Calculated properties

transition-state theory on optB88-vdW//r2SCAN+rVV10 (no better than guessing on published processes) run on bare TiN(100) compared with a-Si₃N₄ terminated by 4.3 NH₂ and 4.3 NH groups per nm², initial uptake of ZrCl4 after the inhibitor butanethiol (100 Pa; a full layer wherever it stays), P_prec = 10 Pa (remark: r2SCAN+rVV10 missed its lab check on sticking probabilities; first steps on ideal surfaces, not a film's selectivity; one patch of a glass that a learned potential made; the limits are for a further step that takes 1 s or no time; the slab has a lower form; this approach missed its lab check on selectivity; uptake on Si3N4 may be too high; uptake on TiN(100) is rough) finished: lower end of the estimated range of log10 of the TiN(100) versus Si₃N₄ uptake-rate ratio at 150 °C = -36.5, lower end of the estimated range of log10 of the TiN(100) versus Si₃N₄ uptake-rate ratio at 250 °C = -30.3, lower end of the estimated range of log10 of the TiN(100) versus Si₃N₄ uptake-rate ratio at 350 °C = -26.0, upper limit of the base-10 logarithm of the uptake rate on TiN(100) relative to Si₃N₄ at 150 °C = -34.3, upper limit of the base-10 logarithm of the uptake rate on TiN(100) relative to Si₃N₄ at 250 °C = -28.5, upper limit of the base-10 logarithm of the uptake rate on TiN(100) relative to Si₃N₄ at 350 °C = -24.6